Calculated properties

orthorhombic CuSe₂ (010)/cubic BP (110) interface
functional: r2SCAN+rVV10 with HSE06 band edges
remark: this method failed a lab check: a barrier's change between two metals on one substrate
Φ_Bn: 1.08 eV
Φ_Bp: 0.871 eV

NiSi₂–Ge (111) interface
functional: r2SCAN with HSE06 band edges
Φ_Bn: 0.569 eV
Φ_Bp: 0.0834 eV

hexagonal LaCu₂ (101̄1)/orthorhombic AlInN₂ (010) [wurtzite (10-10)] interface
functional: r2SCAN+rVV10 with HSE06 band edges
remark: this method failed a lab check: a barrier's change between two metals on one substrate
Φ_Bn: 0.621 eV
Φ_Bp: 1.89 eV

film of TiN (001) on HfO₂ (001) (tetragonal zirconia type)
functional: r2SCAN+rVV10 with HSE06 band edges
Φ_Bn: 1.19 eV
lab value: TiN on HfO2: Schottky barrier for electrons 2.55 eV (film, thick HfO2 on thin SiO2, zero-field extrapolation, internal photoemission)

orthorhombic RuB₂ (110)/orthorhombic InPO₄ (001) interface
functional: r2SCAN+rVV10 with HSE06 band edges
remark: this method failed a lab check: a barrier's change between two metals on one substrate
Φ_Bn: 1.16 eV
Φ_Bp: 3.37 eV

TiSi₂ (010) (Cmcm)/rhombohedral Ga₇Te₁₀ (011̄2) interface
functional: r2SCAN+rVV10 with HSE06 band edges
remark: this method failed a lab check: a barrier's change between two metals on one substrate
Φ_Bn: 0.863 eV
Φ_Bp: 0.625 eV

Nb on BAs(110)
functional: r2SCAN with HSE06 band edges
remark: this method failed a lab check: a barrier's change between two contacts on one III–V crystal; this method failed a lab check: a barrier's change between two nitrides or other such compounds on Si or Ge
Φ_Bn: 1.24 eV
Φ_Bp: 0.517 eV

GaTe monolayer/NbSe₂
functional: r2SCAN+rVV10 with HSE06 band edges
remark: this method failed a lab check: a barrier's change between two contacts, against spectra
Φ_Bn: 1.65 eV
Φ_Bp: 0.469 eV

film of Ta (110) on Al₂O₃ (011̄2) (corundum type)
functional: r2SCAN+rVV10 with HSE06 band edges
Φ_Bn: 3.57 eV

orthorhombic Ru₂Si (010)/cubic InAs (110) interface
functional: r2SCAN+rVV10 with HSE06 band edges
remark: this method failed a lab check: a barrier's change between two metals on one substrate
Φ_Bn: -0.673 eV
Φ_Bp: 0.963 eV

cubic Pd (110)/tetragonal CdSnP₂ (110) interface
functional: r2SCAN+rVV10 with HSE06 band edges
remark: this method failed a lab check: a barrier's change between two metals on one substrate
Φ_Bn: 0.534 eV
Φ_Bp: 0.665 eV

tetragonal TiGa₃ (001)/tetragonal WO₃ (001) interface
functional: r2SCAN+rVV10 with HSE06 band edges
remark: this method failed a lab check: a barrier's change between two metals on one substrate
Φ_Bn: -0.874 eV
Φ_Bp: 2.54 eV

amorphous Sc0.8Zr0.2O1.6 on 4H-SiC
functional: r2SCAN with hybrid band edges
remark: a learned potential made the glass; this method failed a lab check: barrier for electrons
conduction band offset (Sc₀.₈Zr₀.₂O₁.₆ minus 4H-SiC): 0.428 eV

Ca5Si3 on Si(001)
functional: r2SCAN with HSE06 band edges
Φ_Bn: 0.614 eV
Φ_Bp: 0.505 eV

TiSi₂ (001) (Cmcm)/tetragonal CdSiAs₂ (110) interface
functional: r2SCAN+rVV10 with HSE06 band edges
remark: this method failed a lab check: a barrier's change between two metals on one substrate
Φ_Bn: 0.531 eV
Φ_Bp: 0.923 eV

cubic Ag (110)/rhombohedral KNO₃ (112̄0) interface, lattice match 2
functional: r2SCAN+rVV10 with HSE06 band edges
remark: this method failed a lab check: a barrier's change between two metals on one substrate
Φ_Bn: 0.871 eV
Φ_Bp: 4.18 eV

Y₃Si₅–InGaAs₂ (001) interface
functional: r2SCAN with HSE06 band edges
remark: this method failed a lab check: a barrier's change between two contacts on one III–V crystal; this method failed a lab check: a barrier's change between two nitrides or other such compounds on Si or Ge
Φ_Bn: -0.361 eV
Φ_Bp: 0.880 eV

Pbcn FeAl3Si2(110) on I4/mmm K2MgH4(001)
functional: r2SCAN+rVV10 with HSE06 band edges
remark: this method failed a lab check: a barrier's change between two metals on one substrate
Φ_Bn: 2.01 eV
Φ_Bp: 2.59 eV

Cmcm YGe(111) on P42/mnm MgTa2O6(101)
functional: r2SCAN+rVV10 with HSE06 band edges
remark: this method failed a lab check: a barrier's change between two metals on one substrate
Φ_Bn: 0.389 eV
Φ_Bp: 4.05 eV

cubic FeCo (110)/cubic InP (110) interface
functional: r2SCAN+rVV10 with HSE06 band edges
remark: this method failed a lab check: a barrier's change between two metals on one substrate
Φ_Bn: 0.0979 eV
Φ_Bp: 1.28 eV

Pd–Ga₂AsP (001) interface
functional: r2SCAN with HSE06 band edges
remark: this method failed a lab check: a barrier's change between two contacts on one III–V crystal; this method failed a lab check: a barrier's change between two nitrides or other such compounds on Si or Ge
Φ_Bn: 1.20 eV
Φ_Bp: 0.609 eV

cubic FeCo (110)/hexagonal BeO (101̄0) interface
functional: r2SCAN+rVV10 with HSE06 band edges
remark: this method failed a lab check: a barrier's change between two metals on one substrate
Φ_Bn: 5.03 eV
Φ_Bp: 4.57 eV

P63/mmc C(0001) on R-3m CaCN2(01-12)
functional: r2SCAN+rVV10 with HSE06 band edges
remark: this method failed a lab check: a barrier's change between two metals on one substrate
Φ_Bn: 4.08 eV
Φ_Bp: 0.772 eV

Cu(111) on PbF2(111) (fluorite structure)
functional: r2SCAN+rVV10 with HSE06 band edges
Φ_Bn: 2.32 eV